| compound | symmetry | system | theory | ¹³C isotropic hyperfine parameter a_iso [MHz] | b(¹³C) (where A∥ = a + 2b) [MHz] | Voronoi atomic spin population ρ [electrons] |
|---|---|---|---|---|---|---|
| C (carbon) | Fd-3m | substitutional silicon impurity neighboring a carbon self-interstitial, charge +1, spin 1/2, about Cs symmetry, nucleus: C with 3 C at 1.30 to 1.40 Å, part of the defect, 1.3 Å from the atom with the most spin | DD-PBE0 on HSE06 geometries | -19.0 | -2.17 | 0.007 |